DFT results

[hybrid DFT (HSE06)] diamond cubic Si (Fd-3m), S on Si's site, charge +1, spin 1/2, about C3v symmetry, nucleus: Si with 3 Si at 2.35 Å and 1 S at 2.45 Å, with the most spin, mean of 3 alike: atomic spin population (Voronoi partitioning) = 0.117 electrons, atomic s spin population ρs (PAW sphere) = 0.004 electrons, spin-up minus spin-down p occupation in the atom's PAW sphere = 0.039 electrons